Simulation summary

- trigonal Ba2 Pt1 Rh1 (space group P-3m1): r²SCAN total magnetic moment per atom 0.00 μB per atom